Computed values

When Pt3NiGeSi3 (space group Pm) (-2% uniaxial strain along [100]) is calculated with RPBE, the theoretical electronic band gap is 0.0 eV.
We ran revPBE on In2PAs (space group F-43m, No. 216) (remark: doubtful: it includes the strain energy of another functional's geometry) and found that its energy relative to the R3m ordering is 0.193 meV/atom.
We ran PBEsol on lead titanium tin oxide (Pb2TiSnO6) (space group P4/mmm, No. 123) and found that its mean atomic volume is 13 Å3/atom.
When AuAlSb4O12 (space group P2/m) (+0.8% biaxial strain in the (010) plane) is calculated with AM05 (remark: doubtful), the N(E) within ~0.4 eV of EF is 0.098 states/eV per atom.